Calculated properties

Task: estimate the r2SCAN meta-GGA result for La2Cu2O5 (Pbam, #55) (-1.6% biaxial strain parallel to (100)).
Answer: calculated bandgap 0.0 eV